Q: What does HSE06 hybrid DFT give for near-interface H interstitial in Al₂O₃/Si(001) (7.9 Å into the Si from interface 2, the lower (001) face of Si against Al2O3, bonded to 2 Si at charge +1, bonded to 1 Si at charge -1) (remark: one site in one model; a metastable level; this method missed its lab check)?
A: The vertical level above valence band of Si (charge +1 to 0) is 0.89 eV, the relaxation energy after the vertical transition (charge +1 to 0) is 0.08 eV, the vertical level above valence band of Si (charge 0 to +1) is 0.75 eV, the relaxation energy after the vertical transition (charge 0 to +1) is 0.07 eV and the mass-weighted displacement ΔQ between the charge states (+1/0) is 1.0 amu^½ Å.